RPBE//r2SCAN+rVV10 gives the etch step (*O)3SiF + PF5(g) → (*O)2SiF2 + *OPF4 (PF5 breaking the Si-O back bond) on OH-terminated SiO2(101) (α-cristobalite, single silanols, 4.9 OH nm⁻²) (in-plane cell area of 1.63 nm²) (remark: not checked against measurements) an adsorption energy before reaction (negative if bound) of 0.17 eV, a reaction energy (from the separated reactants to the product) of 1.67 eV and a reaction energy (from the separated reactants to the product, at the best site found) of 1.73 eV.
ωB97M-V//r2SCAN+rVV10 predicts that the reaction Si-H* + HfI4 → Si-HfI3* + HI (ligand exchange on a hydrogen-ended surface) on Si(100)-(2×1), with one H on each dimer atom (1.18 nm² cell) (remark: not checked against measurements) has an adsorption energy before reaction (negative if bound) of -0.62 eV, a reaction energy (from the separated reactants to the separated products) of 1.15 eV, a reaction energy (from the separated reactants to the adsorbed products, before desorption) of 0.79 eV and a desorption energy of the gaseous product of 0.36 eV.
RPBE//r2SCAN+rVV10 gives the reaction SiH2Cl2(g) → SiHCl2* + H* (dissociative adsorption) at the two atoms of one dimer (bare Si and bare Si) on clean Si(001)-2×1, with one Ge atom just under the site (2.36 nm² cell) (remark: not checked against measurements) an adsorption energy before reaction (negative if bound) of 0.17 eV and a reaction energy (from the separated reactants to the product) of -1.65 eV.
HSE06-D3(BJ)//r2SCAN+rVV10 gives the ligand transfer F* + NbCl5 → Cl* + NbFCl4, which hands Cl to a top Hf atom (originally bonded to 5 F and 3 O) on fluorine-terminated m-HfO2(-111) with a F surface density of 18.3 nm⁻² (cell area 1.31 nm²) (remark: not checked against measurements; the starting site has a lower form; the surface is metastable, as it has a lower form) an adsorption energy before reaction (negative if bound) of -0.96 eV, a reaction energy (from the separated reactants to the adsorbed products, before desorption) of -1.17 eV and a reaction energy (from the separated reactants to the separated products, in the surface's lowest form found) of 0.14 eV.
RPBE//r2SCAN+rVV10 gives the etch step NF3(g) → F (on 1 Ge) + NF2 (near the surface, with no covalent bond to it) (NF3 breaking its N-F bond) on bare Ge(111), with adatoms and rest atoms (2×2) (1.66 nm² cell) (remark: not checked against measurements) an adsorption energy before reaction (negative if bound) of 0.14 eV.
ωB97M-V//r2SCAN+rVV10 predicts that the ligand transfer O* + SiF4 → O-SiF3* + F*, which hands F to a top Al atom (originally bonded to 3 O) on a-Al2O3 surface, no adsorbates (cell area 1.11 nm²) (remark: not checked against measurements; one patch of a glass that a learned potential made) has an adsorption energy before reaction (negative if bound) of -2.08 eV, a reaction energy (from the separated reactants to the product) of -2.12 eV and a reaction energy (from the separated reactants to the product, at the best site found) of -2.19 eV.
rev-vdW-DF2//r2SCAN+rVV10 predicts that the reaction SiHCl3(g) → SiCl3* + H* (dissociative adsorption; SiCl3 goes to the C atom and H to the Si atom) at an atom of a step's edge and a top atom bonded to it (bare Si and bare C) on otherwise hydrogen-terminated 4H-SiC(000-1) surface with steps one bilayer high (surface supercell of 2.62 nm²) (remark: not checked against measurements) has an adsorption energy before reaction (negative if bound) of -0.47 eV and a reaction energy (from the separated reactants to the product) of -3.05 eV.